Computed values

We ran r²SCAN+rVV10 on the reaction O-H* + Ru(PhEt)(Et-chd) → O-Ru(PhEt)(Et-chd·H)* (Ru(PhEt)(Et-chd) = (1-ethyl-1,4-cyclohexadiene)(ethylbenzene)ruthenium) at a full inhibitor layer of butylphosphonic acid (bound by BuPO3H2 + OH* → PC4H10O3* + H2O; 0.7 per nm²) on methylated a-SiO2 representing SiOCH, with surface densities of 2.8 nm⁻² for Si-CH3 and 1.4 nm⁻² for OH (simulation cell cross-section 1.45 nm²) (remark: one patch of a glass that a learned potential made; the slab may have a lower form) and found that its qB(reacting O, TS) from Bader charge analysis is -1.57 e, its qB(reacting H, TS) from Bader charge analysis is 0.17 e, its qB(reacting Ru, TS) from Bader charge analysis is 0.81 e and its qB(reacting C, TS) from Bader charge analysis is -0.11 e.